Crystal, Symmetry, System, Theory, Remark, Result, expt.
SiHCl₂(ads) → SiHCl(ads) + Cl(ads) on the Rh(111) surface, -, -, rev-vdW-DF2, -, Cl-Si distance in the transition state (breaking bond) 2.35 Å; magnitude of the transition state's imaginary frequency (rigid slab) 43 cm-1; net Bader charge on the adsorbate in the transition state 0.20 e; zero-point correction to the forward barrier -0.01 eV, -
vacuum-separated HfO₂ (101) slab containing 12 cation layers and constructed from the monoclinic structure (space group P21/c), -, unpassivated, one-shot HSE06 on r2SCAN+rVV10 orbitals and geometries, this method missed its lab check; the k-mesh can miss a band edge, "ionisation energy (from the bulk band edge, mean of both faces) 7.00 eV", -
pristine (1̄11) facet of m-ZrO₂, -, "N atom (in C3H10NSi; bonded to H and Si, and to 2 Zr of the surface) of reacted SiMe3(NHSiMe3) (split into C3H9Si (on O) and C3H10NSi (on Zr)), at a coverage of 0.75/nm²", PBEsol ΔSCF on r2SCAN+rVV10 geometries, "its lab check passed, but had no case like this; other products may be lower", "core-level N 1s binding energy (from the vacuum level of the adsorbate-free surface, calibrated to one measured line) 402.03 eV", -
isolated neutral N–Cl atom pair, -, "lowest-lying state found, measured from the free-atom dissociation limit", scalar-relativistic CCSD(T), not checked against measurements, interaction energy (0.1 Å apart) 8948.8 eV; interaction energy (0.125 Å apart) 6293.5 eV; interaction energy (0.15 Å apart) 4662.2 eV; interaction energy (0.2 Å apart) 2805.6 eV; interaction energy (0.25 Å apart) 1794.3 eV; interaction energy (0.3 Å apart) 1192.1 eV, -
dissociative ionization of gas-phase LaOCl by electron impact to give LaCl⁺ + O + 2e⁻, -, -, ωB97M-V//ωB97X-D3(BJ), not checked against measurements, thermochemical threshold energy at 0 K 13.23 eV, -
an isolated pair of neutral F and Br atoms, -, "lowest electronic state found, relative to the separate atoms", scalar-relativistic r2SCAN, not checked against measurements, interaction energy (1.6 Å apart) -2.259 eV, -
RuAl(110) with 4.0 Cl per nm² on its terrace, -, "etch step *AlCl2 + *Cl → AlCl3(g) (the Al is an adatom, and takes Cl from the terrace), 1.00 nm² surface cell", r2SCAN+rVV10, its electronic state is in doubt; r2SCAN+rVV10's magnetism here may be an artefact, zero-point correction to the activation barrier -0.01 eV; zero-point correction to the reaction energy (to the separated products) -0.03 eV, -
isolated neutral F–In atom pair, -, "lowest-lying state found, rV(r)/(Z_1Z_2) in atomic units", scalar-relativistic r2SCAN, not checked against measurements, screening function (0.5 Å apart) 0.0696; screening function (0.6 Å apart) 0.0466; screening function (0.7 Å apart) 0.0319; screening function (0.8 Å apart) 0.0223; screening function (0.9 Å apart) 0.0158; screening function (1 Å apart) 0.0111, -
"H-terminated Si(100)-(2×1), one H per dimer atom, after substituting I for 5.1 H per nm²", -, 1.18 nm² surface cell, r2SCAN+rVV10, this method missed its lab check on level shifts, highest occupied level of the slab's upper half (relative to vacuum) -5.66 eV; lowest unoccupied level of the slab's upper half (relative to vacuum) -4.33 eV, -
isolated neutral Cu–La atom pair, -, "lowest-lying state found, measured from the free-atom dissociation limit", scalar-relativistic PBE0, not checked against measurements, interaction energy (0.3 Å apart) 9712.8 eV; interaction energy (0.35 Å apart) 6533.6 eV; interaction energy (0.4 Å apart) 4558.4 eV; interaction energy (0.45 Å apart) 3190.9 eV; interaction energy (0.5 Å apart) 2281.6 eV; interaction energy (0.6 Å apart) 1256.9 eV, -
gaseous NiCl2(PH3), -, name: dichloro(phosphine)nickel, B2GP-PLYP-D3(BJ)//ωB97X-D3(BJ), not checked against measurements; spin-contaminated, adiabatic ionization energy 9.37 eV, -
oxidation of the Si–Ge bond in the SiGe cluster model SiH₂(GeH₃)-GeH₃ by HO₂⁻ in water, -, "with 3 extra water molecules treated explicitly, 1 mol L⁻¹ etchant, oxidation via a multistep mechanism", ωB97M-V/C-PCM//B3LYP-D4, this method missed its lab check, "Gibbs energy of the reactant complex relative to the separated reactants (25 °C) 30.2 kJ/mol; Gibbs energy of the first transition state relative to the separated reactants (Si-O forms, 25 °C) 22.6 kJ/mol; Gibbs energy of the intermediate relative to the separated reactants (adduct, 25 °C) 3.2 kJ/mol; Gibbs energy of the second transition state relative to the separated reactants (Ge-O forms, Si-Ge breaks and O-O breaks, 25 °C) 48.6 kJ/mol; Gibbs energy of the product complex relative to the separated reactants (25 °C) -417.5 kJ/mol", -
N2H4 adsorbed on Ru(0001) precovered with 6.9 Cl per nm², -, 1.02 nm² cell, optB88-vdW//rev-vdW-DF2, the same calculation in rev-vdW-DF2 missed its lab check on clean surfaces, adsorption energy (negative if bound) -1.76 eV; change in adsorption energy from the clean surface (positive if weaker) -0.09 eV, -
amorphous InGaZnO₄ (a-InGaZnO₄), -, "Ga atom (with a share of the trapped electrons; neighbours O at 1.93, 1.94 and 2.05 Å; nearest metal Zn at 2.70 Å; 1.95 Å from the defect) at an O vacancy holding one H (charge -1; as H on metal; the missing O was bonded to 1 In, 2 Ga and 1 Zn; nearest metals Ga at 2.0 Å, Zn at 2.0 Å, Ga at 2.2 Å, In at 2.4 Å and Zn at 3.3 Å)", HSE06 ΔSCF on r2SCAN geometries, "not checked against measurements; a learned potential made the glass; it may ionize in a larger cell; metals trap two of the electrons, and in HSE06 such forms are almost never as stable as charge +1; without the cell's charged background, about 0.2 eV higher per unit of positive charge", core-level Ga 2p binding-energy shift (relative to its element's mean in the defect-free film) -0.72 eV, -
the gas-phase dissociation W(CO)2(NO)⁺ → W(CO)2⁺ + NO, -, -, ωB97M-V//ωB97X-D3(BJ), "not checked against measurements; unsure, as CCSD(T) disagrees; a ground state's spin is unsure", dissociation energy at 0 K 3.27 eV, -
"cleavage of hydrogen from surface-bound Ti(C₂H₅)(CH₃)Cl₂, with Ti(C₂H₄)(CH₃)Cl₂ and H both staying adsorbed, on Al₃Ti(110) terminated by aluminum", -, -, harmonic transition-state theory on RPBE//rev-vdW-DF2, further bonds break past the saddle, "log10 of the forward rate constant in s⁻¹ (200 °C) 3.6; log10 of the forward rate constant in s⁻¹ (300 °C) 5.3; log10 of the forward rate constant in s⁻¹ (400 °C) 6.5; log10 of the backward rate constant in s⁻¹ (300 °C, per site at unit coverages) 9.0", -
Ti on Hf's site in a stack of amorphous HfO2 between Ti3AlC(001) electrodes, -, "2.2 Å from the electrode's outer plane at interface 1, at a site bonded to 1 Al + 5 O, 7.2×10¹³ per cm²", HSE, one site in one model; includes a wider rearrangement of the stack; includes a false magnetism of the electrode; far spins add noise; a hybrid's energy for a metal is a doubtful reference; not checked against measurements, formation energy at the electrode's Fermi level (against hcp Ti and hcp Hf) 0.44 eV, -
P on Si's site with added H near the interface of HfO2/SiO2 on Si0.75Ge0.25(001) strained to Si, -, "3.1 Å into the Si₀.₇₅Ge₀.₂₅ from interface 1, its upper (001) face against SiO₂", HISS, one site in one model; a metastable level in HSE06; the passivant doesn't stay bonded at the defect; its depth differs with its charge; the same calculation in HSE06 missed its lab check, transition level above valence band of Si0.75Ge0.25 (+2/+1) 0.28 eV, -
InN, -, "nitrogen vacancies, 1E20 defects/cc, defect charge +3, free-carrier scattering off", PBEsol (partly with r2SCAN force constants) + T-matrix and Boltzmann transport, the same calculation in r2SCAN missed its lab check on dopants that give free carriers; the defect's scattering is probably a little low; the host's gap nearly or wholly closes in this functional; a lower structure may have been missed; this charge state may not be the stable one, lattice thermal conductivity at 300 K (perpendicular to c) 37.1 W/(m K); lattice thermal conductivity at 300 K (along c) 39.9 W/(m K), -
gas-phase bond fission of MoF₅(NH₂) yielding MoF₄(NH₂) + F, -, -, B2GP-PLYP-D3(BJ)//ωB97X-D3(BJ), not checked against measurements, bond dissociation energy at 0 K 3.28 eV, -
hydroxylated α-Al₂O₃(0001) with a bridging OH density of 15.3 nm⁻², -, "band of the O-H stretch of weakly hydrogen-bonded OH bonded to two Al (one mode per cell) at the reacting site before the step O-HfCl3* + H2O → O-HfCl2(OH)* + HCl (earlier: HfCl4 binds at O-H and loses Cl as HCl), cell area 1.4 nm²", rev-vdW-DF2, such values missed their lab check in r2SCAN+rVV10, harmonic wavenumber 3587 cm-1, -
RbTe₆, "C2/c, monoclinic", "r2SCAN-relaxed structure, b < a < c", LAK + Boltzmann transport with a constant relaxation time, "the same calculation in r2SCAN missed its lab check on Hall coefficients for a constant mean free path; without dispersion, so weakly bound layers or chains may lie too far apart; so anisotropic that a polycrystal's value can lie far from the mean; numerically unsure, as it hardly conducts in one direction", ordinary weak-field Hall coefficient at 295 K (negative if electron-like) (averaged over directions) 30.4 ×10⁻¹⁰ m³/C, -
a-In–Ga–Zn–O with cation ratio In:Ga:Zn = 3:2:1, -, "O atom (neighbours In at 2.07 Å (which has 4 O), In at 2.11 Å (5 O), In at 2.26 Å (6 O); 2.43 Å from the defect) at interstitial H (charge 0; as H on metal; nearest metals Ga at 1.9 Å, In at 2.4 Å, In at 2.5 Å, In at 2.6 Å and Ga at 2.9 Å)", HSE06 on r2SCAN geometries, a learned potential made the glass; this form is never the stable one in HSE06, net s spin on the atom (in its PAW sphere) 0.003 electrons; net p spin on the atom (in its PAW sphere) 0.058 electrons, -
AlHF* → AlF* + H* on Al/Rh-terminated RhAl(110), -, -, r2SCAN+rVV10//rev-vdW-DF2, this method puts whole depositions too far uphill; a bond is so stretched that an adsorbate may be little more than its pieces, reaction energy (each species adsorbed separately) -0.12 eV, -
"otherwise hydrogen-covered Si₀.₅Ge₀.₅(001)-(2×1) surface, epitaxially strained to the Si lattice parameter (−2.0%)", -, "reaction Cl* + H* → HCl(g) (recombinative desorption) at the two atoms of one dimer (Ge-Cl and Ge-H), 2.36 nm² surface cell", r2SCAN+rVV10, one random arrangement of the alloy, Cl-H distance at the transition state (a bond that the reaction forms) 1.41 Å; Ge-H distance at the transition state (a bond that the reaction breaks) 2.12 Å; Ge-Cl distance at the transition state (a bond that the reaction breaks) 2.65 Å; lower bound on the transition state's imaginary frequency 112 cm-1, -
gas-phase reaction SiMe3(NHSiMe3) + HF → SiMe3F + SiMe3(NH2), -, -, transition-state theory on r2SCAN-D4//PBE0-D3(BJ), not checked against measurements; the barrier from the reactants' complex may be much higher, log10 of the rate per molecule in s⁻¹ under 100 Pa of the co-reactant (200 °C) -1.9; log10 of the rate per molecule in s⁻¹ under 100 Pa of the co-reactant (300 °C) -1.2; log10 of the rate per molecule in s⁻¹ under 100 Pa of the co-reactant (400 °C) -0.7, -
"Mo (110), bare", -, "MoCl5 adsorbed on a full inhibitor layer of pyridine (bound by pyridine → C5H4N* + ½ H2; 4.6 per nm²), less one molecule per cell,, 1.54 nm² periodic slab, gas held at 10 Pa", transition-state theory on r2SCAN+rVV10, "not checked against measurements; the adsorbed precursor is ionized, so this holds only at about one per cell; with estimated vibrations", "log10 of the equilibrium fractional coverage by the intact molecule, ignoring reactions (400 °C) 0.0", -
bare Co(0001), -, "surface Co atom (bonded to 9 Co, and to Cl of the adsorbate; 0.1 Å above the adsorbate-free surface's top heavy atom; one of 2 alike) beside intact adsorbed MoO2Cl2, coverage 1.19 per nm²", RPBE ΔSCF on r2SCAN+rVV10 geometries, "its lab check passed, but had no case like this; partly dissociated, with a bond stretched by over 18%; at best metastable, as a reacted form is lower; about the mean of a spin-split line", core-level Co 2p3/2 binding-energy shift (relative to the substrate's own line) -0.22 eV, -
zinc-blende InP, F-43m, S on P's site, DD-RSH-CAM + a hydrogenic model with r2SCAN's band mass, this method missed its lab check, transition level above valence band (+1/0) 1.45 eV; transition level below conduction band (+1/0) 0.00 eV, "InP (F-43m): defect level below the conduction band 7 meV, or 0.007 eV (for S, donor)"
gaseous B(AsH3), -, name: (arsine)boron, ωB97M-V//ωB97X-D3(BJ), -, B 2p share of the extra electron's orbital in the fragmented anion 98 %; root-mean-square radius of the extra electron's orbital in the fragmented anion 1.8 Å, -
a shorted capacitor of monoclinic (P21/c) HfO2 (001) between Ti-ended TiN(111) electrodes, -, "8 cation planes thick, clamped to the polar phase's lattice, twofold axis a along the polar phase's long axis, rock-salt TiN strained to fit the film, abrupt single-domain model", LDA on r2SCAN+rVV10 geometries, not checked against measurements, out-of-plane electric field in the film (magnitude) 0.1 MV/cm, -
the gas-phase dissociative electron attachment e⁻ + IrH(CO)3 → Ir(CO)3⁻ + H, -, -, B2GP-PLYP-D3(BJ)//ωB97X-D3(BJ), not checked against measurements, thermochemical threshold energy at 0 K 0.52 eV, -